Simulation summary

At the DFT (r2SCAN) level, Mg3TaPd4 (space group P4/mmm) shows a density of states within about 0.4 eV of the Fermi level of 0.404 states/eV per atom.
According to BEEF-vdW, Si(Ti) in B2 TiRu (1 out of 16) has a density of states within about 0.4 eV of the Fermi level of 0.293 states/eV per atom.
At the vdW-DF-cx level, Ba3Al5 (space group P63/mmc) shows a density of states within about 0.4 eV of the Fermi level of 0.494 states/eV per atom.
According to DFT (r2SCAN), Co substituting for Mn in ZrTi3Mn2 (space group P4/mmm) (25% Co) has a density of states within about 0.4 eV of the Fermi level of 0.871 states/eV per atom.
At the DFT-PBEsol level, Ca2La2Ag8Si7Ge (space group Cm) (pair arrangement: intermediate) shows a density of states within about 0.4 eV of the Fermi level of 0.277 states/eV per atom and an interaction energy of the pair (negative for attraction) of 0.002 eV.
According to hybrid DFT (HSE06), Cs(Ba) (site 1 of 2) in Ba3InSb2O9 (space group P-3m1) (11.1% Cs-doped) has a density of states within about 0.4 eV of the Fermi level of 0.035 states/eV per atom.
According to r²SCAN+rVV10+SOC, Cd substituting for Al in Co2AlSi2 (space group P-3m1) (1 in 9) has a density of states within about 0.4 eV of the Fermi level of 0.350 states/eV per atom.
According to HSE12, P substituting for N (site 2 of 2) in Hf2Ti3N4 (space group P-3m1) (1 in 16) has a density of states within about 0.4 eV of the Fermi level of 0.245 states/eV per atom.